First-principles data

monoclinic Mg2 Pb1 Se1 Te2 [Cm] | PBEsol | formation energy: -0.67 eV per atom
trigonal Si1 Ta2 [P-3m1] | PBEsol | resistivity times mean free path, ρλ (in the basal plane): 13.28 10⁻¹⁶ Ω m² | resistivity times mean free path, ρλ (along c): 18.92 10⁻¹⁶ Ω m²
rhombohedral Ag3 Au1 In1 [R3m], biaxially strained by +1.5% in the (0001) plane | PET-OMAD-S (machine-learned potential) | volume: 18.1 Å³ per atom
tetragonal ordered Hg₀.₅Zn₀.₅ [P4/mmm] | r²SCAN (remark: without LO-TO splitting) | highest zone-center phonon: 90 cm⁻¹